r2SCAN gives ScLaBiFeO6 [R3] (remark: not the ground state) a net spin moment of 0.50 μ_B/atom.
r2SCAN predicts that CuFeOTe [P3m1] (remark: not the ground state) has a net spin moment of 1.04 μ_B/atom.
HSE06 gives V2WMoS8 [P-6m2] a net spin moment of 0.17 μ_B/atom.
LDA (VWN) gives Ni2Pt [No. 139] (on the lattice of PtCu2) a net spin moment of 0.53 μ_B/atom.
PBE+U gives Cu2Fe15Gd2 [No. 166] a net spin moment of 0.82 μ_B/atom.
WC gives NbV2TiO8 [No. 35] a net spin moment of 0.25 μ_B/atom.
LDA predicts that AgCo [No. 10] has a net spin moment of 0.82 μ_B/atom.
r2SCAN gives NiZnCsF6 [No. 74] a net spin moment of 0.00 μ_B/atom.